Task: estimate the G₀W₀@r2SCAN result for Zr4CN3 (R-3m).
Answer: inelastic lifetime τ of 2 eV electrons in the G0W0 approximation 6.7 fs, electron IMFP at 2 eV (G0W0) 5.6 nm, electron IMFP at 5 eV (G0W0) 0.9 nm, hot-hole lifetime at 2 eV (G0W0) 12.6 fs and hole IMFP at 2 eV (G0W0) 7.4 nm

Q: What does G₀W₀@r2SCAN give for ordered Hf₀.₂₅Zr₀.₇₅N (R3̄m)?
A: The inelastic lifetime τ of 2 eV electrons in the G0W0 approximation is 7.2 fs, the electron IMFP at 2 eV (G0W0) is 6.7 nm, the electron IMFP at 5 eV (G0W0) is 1.05 nm, the hot-hole lifetime at 2 eV (G0W0) is 6.4 fs and the hole IMFP at 2 eV (G0W0) is 5.7 nm.

Q: What does G₀W₀@r2SCAN give for Hf₄YN₄ (I4/m)?
A: The inelastic lifetime τ of 2 eV electrons in the G0W0 approximation is 8.2 fs, the electron IMFP at 2 eV (G0W0) is 4.4 nm, the electron IMFP at 5 eV (G0W0) is 0.8 nm, the hot-hole lifetime at 2 eV (G0W0) is 4.7 fs and the hole IMFP at 2 eV (G0W0) is 1.9 nm.

Q: What does G₀W₀@r2SCAN give for RhNi₂S₄ (Imma)?
A: The inelastic lifetime τ of 2 eV electrons in the G0W0 approximation is 6.3 fs, the electron IMFP at 2 eV (G0W0) is 2.0 nm, the electron IMFP at 5 eV (G0W0) is 2.1 nm, the hot-hole lifetime at 2 eV (G0W0) is 3.8 fs and the hole IMFP at 2 eV (G0W0) is 0.3 nm.

Q: What does G₀W₀@r2SCAN give for CrB-type yttrium monosilicide (Cmcm)?
A: The inelastic lifetime τ of 2 eV electrons in the G0W0 approximation is 6.4 fs, the electron IMFP at 2 eV (G0W0) is 4.1 nm, the electron IMFP at 5 eV (G0W0) is 0.9 nm, the hot-hole lifetime at 2 eV (G0W0) is 7.7 fs and the hole IMFP at 2 eV (G0W0) is 1.9 nm.

Task: estimate the G₀W₀@r2SCAN result for Ti3Ru (Fm-3m).
Answer: inelastic lifetime τ of 2 eV electrons in the G0W0 approximation 5.5 fs, electron IMFP at 2 eV (G0W0) 1.5 nm, electron IMFP at 5 eV (G0W0) 0.6 nm, hot-hole lifetime at 2 eV (G0W0) 6.0 fs and hole IMFP at 2 eV (G0W0) 1.2 nm

Task: estimate the G₀W₀@r2SCAN result for Bi₃Ag (Imm2).
Answer: inelastic lifetime τ of 2 eV electrons in the G0W0 approximation 8.2 fs, electron IMFP at 2 eV (G0W0) 6.7 nm, electron IMFP at 5 eV (G0W0) 1.9 nm, hot-hole lifetime at 2 eV (G0W0) 7.1 fs and hole IMFP at 2 eV (G0W0) 4.8 nm

Task: estimate the G₀W₀@r2SCAN result for SbTe₂ (P3̄m1).
Answer: inelastic lifetime τ of 2 eV electrons in the G0W0 approximation 9.7 fs, electron IMFP at 2 eV (G0W0) 10.9 nm, electron IMFP at 5 eV (G0W0) 3.01 nm, hot-hole lifetime at 2 eV (G0W0) 6.2 fs and hole IMFP at 2 eV (G0W0) 7.5 nm